DFT results

Crystal, Symmetry, System, Functional, Remark, Result
orthorhombic ZnGa₂GeO₆, Pna2₁, -, r²SCAN, -, density ρ 6.11 g/cm³; decomposition energy (negative if stable) 68 meV per atom; cohesive energy E_c 4.69 eV per atom
Ca3RhPt2Cd3, P-62m, -, r²SCAN, -, density ρ 8.07 g/cm³; decomposition energy (negative if stable) -5 meV per atom; cohesive energy E_c 3.60 eV per atom; density of states at the Fermi energy 0.25 per eV per atom
K2MnCl6, Fm-3m, -, r2SCAN+rVV10, -, maximum local magnetic moment 2.90 μ_B; saturation magnetic polarisation J_s 0.00 T; magnetic energy difference ΔE = E_other − E_FM (lowest-energy other order) -5 meV per magnetic atom
cubic Rb₂NaTlF₆, Fm3̄m, -, r2SCAN+rVV10, -, magnetization M 0.00 μB/atom
trigonal LaSbSiO₆, P312, -, r²SCAN, without LO-TO splitting, highest optical phonon frequency at Γ 735 cm-1
monoclinic RbPt₂B₂, C2/m, "wavelength: 633, thickness: 10", PBEsol, -, smallest principal value of ħω_p 0.90 eV; energy width ΔE of the transparent range above the lowest plasmon resonance 1.13 eV; optical reflectivity at a wavelength of 633 nm 19 %; localised surface plasmon Q factor (−ε_1/ε_2) for 633 nm light 0.00; color coordinate L* 54; a* (redness/greenness) 1
hexagonal RbYO₂, P6₃/mmc, -, HSE06, -, ΔH_f -2.77 eV per atom
rhombohedral Li₄Ni₃Zn₃, R3m, -, r²SCAN, -, modulus of volume elasticity 81 GPa; elastic shear modulus 32 GPa; modulus of elasticity 85 GPa